Simulation summary

## monoclinic BiPd8Fe2 [#12]
r²SCAN results
cell volume per atom: 15.4 Å³/atom

## cubic CuMoHf2 [#225]
r²SCAN results
cell volume per atom: 17.4 Å³/atom